Compound; Space group; System; Functional; Result
VNCl₄; No. 2; Si substitutional on N (Si_{N}), on 1 of 6 sublattice sites; r2SCAN+D3(BJ); "cell parameter a 6.033 angstrom; lattice parameter b 6.830 angstrom; cell length c 7.661 angstrom; relative change in volume per atom 1.644 %"
Ga3AlN2P2; R3m; (11-20) surface, 5.3 Å film; PBEsol; surface energy γ 0.82 J/m²
Ru₅Ge; No. 10; -; PBEsol; mean atomic volume 13.6 A^3/atom
AgCu₉; No. 65; neutral vacancy on the Ag sublattice (V_{Ag}), cell size N_atoms = 50; r2SCAN+SOC; density of states within about 0.4 eV of the Fermi energy 0.277 states/eV per atom